DFT results

At the r2SCAN+rVV10 level, the reaction InMe3 → InMe2* + Me* (dissociative adsorption) on uncovered Ta(110) surface (in-plane supercell area 1.23 nm²) shows a Bader charge of the reacting In atom at the transition state of 0.60 e and a Bader charge of the reacting C atom at the transition state of -0.55 e.
At the r2SCAN+rVV10 level, the reaction InMe3 → InMe2* + Me* (dissociative adsorption) on W(110) with a 0.5 ML p(2×1) O overlayer in threefold hollow sites (in-plane supercell area 1.13 nm²) shows a Bader charge of the reacting In atom at the transition state of 1.30 e and a Bader charge of the reacting C atom at the transition state of -0.40 e.
At the r2SCAN+rVV10 level, the reaction N-InMe2* + N2H4 → N-InMe(NHNH2)* + CH4 (co-reactant's ligand exchange; following N-H* + InMe3 → N-InMe2* + CH4; the grafted In is bonded to one N and two NH2 of the surface) on β-Si3N4(0001) with respective NH2 and NH surface densities of 6.0 and 6.0 nm⁻² (A_cell = 1.50 nm²) (remark: charges from the smooth valence density) shows a Bader charge of the reacting In atom at the transition state of 1.56 e, a Bader charge of the reacting C atom at the transition state of -0.29 e, a Bader charge of the reacting N atom at the transition state of -0.92 e and a Bader charge of the reacting H atom at the transition state of 0.45 e.